DFT results

* tetragonal AgAlSe4Zn2 (I-42m), F-for-Se substitution, in the growth regime where the defect forms most readily: r2SCAN with HSE06 band edges formation energy (EF = Eg/2) 1.84 eV
* trigonal Ca2MgO3 (P-3m1), F-for-O substitution, Wyckoff 2d, x = 1/3, y = 2/3, z = 0.85, chemical potentials most favourable to this defect: r2SCAN with HSE06 band edges formation energy (EF = Eg/2) -0.71 eV
* monoclinic Ba2LiN4Re (P2_1/m), K-for-Ba substitution, at (0.69, 0.25, 0.42), Wyckoff 2e, for the growth condition that minimizes the defect's E_f: r2SCAN with HSE06 band edges (remark: further charges may be stable) formation energy (EF = Eg/2) 0.82 eV
* orthorhombic La2O5Zn2 (Pnma), interstitial La, in the growth regime where the defect forms most readily: r2SCAN with HSE06 band edges (remark: further charges may be stable) formation energy (EF = Eg/2) 4.31 eV
* chalcopyrite BeN2Si, Al-for-Be substitution, in the growth regime where the defect forms most readily: r2SCAN with HSE06 band edges formation energy (EF = Eg/2) -0.43 eV
* orthorhombic ordered ZnTe0.8S0.2 (Imm2), F-for-Te substitution, Wyckoff position 4d (0, 0.3, 0.29), growth conditions most favorable for the defect: r2SCAN+rVV10 with HSE06 band edges formation energy (EF = Eg/2) 1.68 eV
* ZnAl2Te4 (I-4), Zn on Al's site, site 2b at 0 0 0.5, in the growth that favours it most: r2SCAN+rVV10 with HSE06 band edges formation energy (EF = Eg/2) -0.02 eV
* triclinic Ga4O9Sr3 (P-1), Si-for-Ga substitution, Wyckoff 2i, x = 0.25, y = 0.75, z = 0.44, growth conditions giving the defect its lowest formation energy: r2SCAN with HSE06 band edges formation energy (EF = Eg/2) -0.57 eV
* hexagonal CdSe (P6_3mc), interstitial Cd, in the growth regime where the defect forms most readily: r2SCAN+rVV10 with HSE06 band edges (remark: further charges may be stable) formation energy (EF = Eg/2) 0.51 eV
* CdI2-type Se2Sn, Nb-for-Sn substitution, in the growth regime where the defect forms most readily: r2SCAN+rVV10 with HSE06 band edges formation energy (EF = Eg/2) 0.70 eV
* Ba2AgSb (Fm-3m), Ge on Sb's site, in the growth that favours it most: r2SCAN+rVV10 with HSE06 band edges formation energy (EF = Eg/2) 0.32 eV
* hexagonal H3NO6Sr2 (P-62m), interstitial Sr, chemical potentials set by the host's decomposition products: r2SCAN with HSE06 band edges (remark: further charges may be stable) formation energy (EF = Eg/2) 3.23 eV
* tetragonal GaPt2SbZr2 (I-42d), Ge-for-Sb substitution, in the growth regime where the defect forms most readily: r2SCAN with HSE06 band edges formation energy (EF = Eg/2) 0.01 eV
* LaSeF (P63/mmc), Ni on La's site, in the growth that favours it most: r2SCAN with HSE06 band edges formation energy (EF = Eg/2) 2.90 eV
* triclinic As26Ga27N (P1), interstitial H, in the growth regime where the defect forms most readily: r2SCAN with HSE06 band edges formation energy (EF = Eg/2) 0.89 eV
* MgCd4S5 (I-4), Ce on Cd's site, in the growth that favours it most: r2SCAN+rVV10 with HSE06 band edges (remark: further charges may be stable) formation energy (EF = Eg/2) 0.81 eV